{"formula": "Ti₃Pd₃GeSi₂", "sg": "Imm2", "xc": "SevenNet-0 (machine-learned potential)", "bulk modulus [GPa]": 131}